optB88-vdW//rev-vdW-DF2 gives MoI* → Mo* + I* on Mo(321) (remark: the same calculation in rev-vdW-DF2 missed its lab check) a barrier height from the adsorbed reactant to the transition state of 0.18 eV.
harmonic transition-state theory on rev-vdW-DF2 predicts that the reaction Ni(CH2CHCH)(Cp)* → Ni(Cp)* + CH2CHCH* on Ni(111) (remark: this method missed its lab check on barriers) has a lg(k_fwd/s⁻¹) at 200 °C of 10.6, a lg(k_fwd/s⁻¹) at 300 °C of 11.0, a lg(k_fwd/s⁻¹) at 400 °C of 11.3 and a log10(k_rev/s⁻¹) at 300 °C, per site at unit coverages of 11.4.
r2SCAN + Boltzmann transport with a constant mean free path predicts that YPdSn [Pnma] (r2SCAN structure, axes b < a < c) (remark: this method missed its lab check) has a 1/(e·abs(mean R_H)) at 295 K of 2.25 ×10²² cm⁻³ and a carrier Hall mobility normalised to a mean free path of 1 nm at 295 K of 1.47 cm²/(V s).
r2SCAN meta-GGA gives Se-doped InP (F-43m, 7.3×10²⁰ cm⁻³, 3.7% of P sites substituted) (periodic doping with neutral atoms, cell held at the pristine r2SCAN+rVV10 size and shape) (remark: not checked against measurements; rough, as the carriers share unlike valleys) a mean normal strain (ε_xx + ε_yy + ε_zz)/3 on freeing the cell of 0.372 %, a ratio of linear lattice strain to dopant concentration, ε/N of 5.12 Å^3 and a theoretical strain-only band gap change ΔE_g on doping of -0.065 eV.